compound	space group	case	theory	remark	substitutional energy [eV]
In2Al2As3Sb	No. 156	Te on the Sb site, 1 out of 4	PBEsol	doubtful	0.11
A15 Nb3Bi	-	Cd on the Bi site, 1 out of 8	PET-OMAD-S (machine-learned potential)	-	0.62
V5Se4	No. 87	Sb on the vanadium site (12-fold site), 1 out of 15	PBEsol	-	3.31
α-quartz germanium dioxide	-	Pt on the Ge site, 1 out of 9	HSE06	-	7.04
Sc4Ga3Ge	No. 25	Si on the Ga site (site 1 of 3), 1 out of 12	PET-OMAD-S (machine-learned potential)	-	-0.57
Cu3Au-type Ni3Sn	-	Ru on the Sn site, 1 out of 8	PET-OMat-S (machine-learned potential)	-	1.68
FeB-type TiSi	Pnma	Ag substituting for Ti, 1 in 16	HSE06	-	3.68
ZrIrP	No. 157	Ni on the Ir site, 1 out of 9	HSE06	-	0.03